First-principles data

Si-substituted rutile TiO2 (1 Si_Ti per 8-f.u. cell), (101) film clamped to the lattice of SnO2, space group P1, the ideal rutile cell's axes; DFT-LDA (remark: not checked against measurements; the cell is polar, so this may be a frozen ferroelectric's response; undoped rutile TiO2 comes out much too soft; includes local shifts around the defects); ionic polarization from formal charges: 4.2 μC/cm²
rutile TiO2 with 2 Zn for Ti and 2 O vacancies in 8 formula units, lowest arrangement found, stress-free, space group P1, the ideal rutile cell's axes a ≤ b; r2SCAN+rVV10 (remark: not checked against measurements; the rutile cell is probably only metastable; the cell is polar, so this may be a frozen ferroelectric's response; undoped rutile TiO2 comes out much too soft; includes local shifts around the defects); ionic polarization from formal charges: 19.2 μC/cm²
(Ca + F)-doped rutile TiO2 (16-f.u. cell, 1 Ti replaced with Ca, 2 O replaced with F), lowest arrangement found, stress-free, space group P1, the ideal rutile cell's axes a ≤ b; r2SCAN+rVV10 (remark: not checked against measurements; the rutile cell can't hold a distortion that may lower it; the cell is polar, so this may be a frozen ferroelectric's response; undoped rutile TiO2 comes out much too soft; includes local shifts around the defects); ionic polarization from formal charges: 3.7 μC/cm²
Sr-site co-doped Ruddlesden-Popper Sr3Ti2O7 (2 La + 2 Na per 2-formula-unit cell), lowest arrangement found, stress-free, space group Cc, the ideal Ruddlesden-Popper cell's axes a ≤ b; DFT (PBEsol) (remark: not checked against measurements; the cell is polar, so this may be a frozen ferroelectric's response; includes local shifts around the defects); ionic polarization from formal charges: 11.9 μC/cm²